Calculated properties

Calculations on Ni45Hf31P24 glass with r2SCAN meta-GGA (remark: a learned potential made the glass; the density missed its lab check) yield a Young's modulus of 137.870 GPa, a mean coordination by solid-angle shells of 11.103 and a mean bond length by solid-angle shells of 2.665 Å.

With r2SCAN meta-GGA, we obtain for scandium cobalt iridium boride (Sc2CoIr5B2) in P4/mbm a quadrupole coupling size (Co) of 94.7 MHz, a highest NQR line (Co) of 20.3 MHz and a field gradient's asymmetry (B) of 0.10.

Calculations on rubidium mercury tin iodide (Rb2Hg2SnI4) in I4/mmm with r²SCAN+rVV10 yield a quadrupole coupling size (Hg) of 156 MHz and a highest NQR line (Hg) of 78.2 MHz.

Calculations on germanium(111) on silicon(111) with r²SCAN+rVV10 yield a work of separation of 3.20 J/m² and an interface dipole of 0.33 eV.

With r²SCAN with spin–orbit coupling, we obtain for sodium chromium chloride (NaCrCl4) in C2/c a magnetic anisotropy energy of 0.011 meV per magnetic atom.

Calculations on intermetallic V6Mo5Fe in Immm with r2SCAN meta-GGA yield a Curie Weiss temperature of -465 K.

Calculations on HgInAlTe4 in I-4 with r²SCAN+rVV10 yield a field gradient Vzz (Hg) of 3.03 ×10²¹ V/m², a field gradient's asymmetry (Hg) of 0.00, a quadrupole coupling size (Hg) of 28.4 MHz and a highest NQR line (Hg) of 14.2 MHz.

Calculations on a Cr atom occupying a Ti site in Ti33.33O66.67 glass with HSE06 hybrid DFT (remark: this method missed its lab check; a learned potential made the glass) yield a standard deviation over sites of the vertical level above valence band (charge +2 to +1) of 0.17 eV.